Computed values

Task: estimate the PBEsol result for Ti on the Al sublattice at the Σ5 (310)[001] symmetric tilt GB of Cu3Au-type Al$_3$Sc (one segregated atom for every 1.06 nm² of boundary) (remark: not checked against measurements).
Answer: min E$_{seg}$ vs. substitutional solute in bulk Al$_3$Sc (E$_{seg}$ < 0: segregation favored) -1.42 eV